{"compound": "free-standing (-111) slab of monoclinic (P21/c) Hf0.5Zr0.5O2 with 6 cation layers", "system": "Hf and Zr in alternate planes, 2×1 cell, bare, doped with 2 Y for Hf and 1 O vacancy per 88 Å² cell, dopants in the second cation layer", "method": "r2SCAN+rVV10", "remark": "this method missed its lab check; includes a move of the O vacancy to the surface", "segregation energy of Y dopants from mid-film sites (negative if energetically favourable) [eV per Y]": -0.344}